Computed values

r²SCAN gives Ru2OF5 (space group P3121) an effective density of valence states at 300 K of 4.8e+20 per cm³, a distance to the next valence band of its spin of 0.03 eV and a distance to the valence top of the other spin of 0.05 eV. r²SCAN predicts that Cr2FeAl (space group F-43m) has an effective density of valence states at 300 K of 5.7e+20 per cm³, a distance to the next valence band of its spin of 0.22 eV and a distance to the valence top of the other spin of 0.12 eV. r²SCAN gives BaCe2MnS5 (space group I4/mcm) an effective density of valence states at 300 K of 6.7e+20 per cm³, a distance to the next valence band of its spin of 0.00 eV and a distance to the valence top of the other spin of 0.87 eV. r²SCAN gives K6TlF12 (space group R-3) an effective density of valence states at 300 K of 1.9e+21 per cm³, a distance to the next valence band of its spin of 0.00 eV and a distance to the valence top of the other spin of 0.01 eV.